Simulation summary

When the point defect P$_{Al}$ in sapphire (Al$_2$O$_3$) (charge +2, atom: O with 1 P at 1.69 Å and 3 Al at 1.96 to 2.24 Å, 1.7 Å from the defect) is calculated with DFT (r2SCAN), the O Bader charge q (ground state) is -1.60 e and the Δq$_{Bader}$(O) relative to the pristine bulk is 0.07 e. We ran r²SCAN on r²SCAN+rVV10 geometries on an O atom (in C2H8HfInO3; bonded to H, Hf and In) of the adsorbed product of the step Hf-O-H* + InMe3 → Hf-O-InMe2* + CH4 (earlier: HfCl4 binds at O-H and loses Cl as HCl, then H2O replaces the grafted group's Cl with OH, releasing HCl (three times)) on (101) surface of α-cristobalite SiO$_2$ with a single-silanol density of 4.9 nm⁻² (coverage 0.61 per nm²) (remark: the product may have lower forms) and found that its ground-state QTAIM charge of O is -1.31 e, its Q$_{Bader}$ of O (final state, incl. core-hole charge) is -0.77 e and its Bader electrons gained by the adsorbate upon core-hole creation (overestimates the charge transfer) is 0.15. When an O atom (in CO; bonded to C, and to Ti of the surface) of reacted CoCp(CO)2 (split into C5H5Co (on Si and Ti), CO (on Ti) and CO (on Si and Ti)) on pristine (001) facet of C54-type TiSi$_2$ (coverage 0.64 per nm²) is calculated with r²SCAN on r²SCAN+rVV10 geometries (remark: the thin slab distorts; the surface is metastable, as it has a lower form; other products may be lower), the ground-state QTAIM charge of O is -1.17 e, the Q$_{Bader}$ of O (final state, incl. core-hole charge) is -0.76 e and the Bader electrons gained by the adsorbate upon core-hole creation (overestimates the charge transfer) is 0.87. When an O atom (in C9H24HfN3O3; bonded to O and C, and to Hf of the surface) of the adsorbed product of the step O-Hf(NEtMe)3* + O3 → O-Hf(NEtMe)2(NMeCHMe-OOOH)* (earlier: Hf(NEtMe)4 binds at O-H and loses NEtMe as HNEtMe) on hydroxylated monoclinic HfO2(-111), with 2.3 terminal OH and 2.3 bridging OH per nm² (coverage 0.76 per nm²) is calculated with r²SCAN on r²SCAN+rVV10 geometries (remark: the product may have lower forms), the ground-state QTAIM charge of O is -0.55 e. When a surface O atom (bonded to H and Zn, and to Zn of the adsorbate; 0.6 Å above the adsorbate-free surface's top heavy atom) beside the adsorbed product of the step O-H* + ZnEt2 → O-ZnEt* + C2H6 on hydroxyl-terminated wurtzite ZnO(0001) with bridging OH at a surface density of 5.6 nm⁻² (coverage 0.92 per nm²) is calculated with r²SCAN on r²SCAN+rVV10 geometries (remark: the slab has an unscreened polarization field; the product may have lower forms), the ground-state QTAIM charge of O is -1.27 e and the Q$_{Bader}$ of O (final state, incl. core-hole charge) is -0.80 e. We ran DFT (r2SCAN) on the point defect Se$_{O}$ in bixbyite In$_2$O$_3$ (Ia$\bar{3}$, no. 206) (charge 0, atom: O with 4 In at 2.14 to 2.28 Å, 2.8 Å from the defect) and found that its O Bader charge q (ground state) is -1.28 e and its Δq$_{Bader}$(O) relative to the pristine bulk is 0.01 e. When Si$_{Zr}$-H$_{i}$ in m-ZrO$_2$ (charge +1, atom: O with 1 H at 0.99 Å, 3 Zr at 2.19 to 2.32 Å and 1 O at 2.68 Å, 1.0 Å from the defect) is calculated with DFT (r2SCAN), the O Bader charge q (ground state) is -1.40 e and the Δq$_{Bader}$(O) relative to the pristine bulk is -0.04 e. When N on O's site next to a vacancy of O in HfZrO4 (Pc) (polar orthorhombic phase, Hf and Zr in alternate (001) planes, charge +1, on the O site with 2 Hf at 2.04 to 2.13 Å and 1 Zr at 2.17 Å and the O site with 2 Hf at 2.13 to 2.25 Å and 2 Zr at 2.13 to 2.26 Å) is calculated with DFT (r2SCAN), the Bader effective charge of an individual O atom at a distance of 3.7 Å from the defect center is -1.32 e, the Bader effective charge of an individual O atom at a distance of 3.9 Å from the defect center is -1.33 e, the Bader effective charge of an individual Zr atom at a distance of 4.7 Å from the defect center is 2.68 e and the Bader effective charge of an individual O atom at a distance of 5.3 Å from the defect center is -1.31 e.